- CaMnF6 in R-3, ε_biax = +1.5% in the (0001) plane: HSE06 mass per unit volume 2.708 g/cm^3, average nearest-neighbor distance 1.857 Å, smallest first-neighbour distance of fluorine 1.799 Å, distance from F to its farthest first-shell neighbor 1.799 Å [experimental value: unstrained CaMnF6 (LiSbF6 type, R-3): density 3.07 g/cm³ (powder, X-ray density)]
- SrSnSO6 in P312: r²SCAN mass per unit volume 4.808 g/cm^3, average nearest-neighbor distance 1.821 Å, lattice parameter a 5.021 Å, unit-cell edge length c 5.289 Å, ⟨d⟩ from the S site to its 6 NNs 1.689 Å
- Ni3Zn3Si in R-3m: r²SCAN mass per unit volume 7.552 g/cm^3, average nearest-neighbor distance 2.410 Å, lattice parameter a 7.843 Å, unit-cell edge length c 4.956 Å, ⟨d⟩ from the Si site to its 6 NNs 2.410 Å
- La2Pt2Mg in Immm: PBEsol mass per unit volume 9.962 g/cm^3, average nearest-neighbor distance 2.856 Å, lattice parameter a 4.602 Å, b 5.862 Å, unit-cell edge length c 8.556 Å, ⟨d⟩ from the Mg site to its 4 NNs 2.758 Å